Crystal	Space group	Case	Functional	Remark	Result
GeC	R-3m	+3% biaxial strain in the (10-10) plane, other dimensions held	DFT (r2SCAN)	-	computed energy band gap 0.56 eV
orthorhombic Ca2ZnNi2	No. 71	-	hybrid DFT (HSE06)	-	average volume per atom 19.4 Å3/atom
Cu2SbAsS8	C2	-	r2SCAN+D3(BJ)-ATM+SOC	doubtful	electron effective mass 0.90 m0
Ga3AlN2SbP	Cm	-	DFT (PBEsol)	-	E_form -0.14 eV atom⁻¹
rhombohedral SnGePAs	No. 160	same cell size and shape as ZnGePAs	hybrid DFT (HSE06)	-	computed energy band gap 0.00 eV
tetragonal LaLuScMg3	No. 139	-	MACE-MPA-0 (machine-learned potential)	-	bulk elastic modulus 41 GPa
monoclinic YScIn2N4	No. 10	-1.2% (001) biaxial strain	r2SCAN0	-	computed lowest direct band-gap energy E_dir 4.266 eV
hexagonal KAlSi	No. 187	-	r2SCAN+D4	-	average volume per atom 28.1 Å3/atom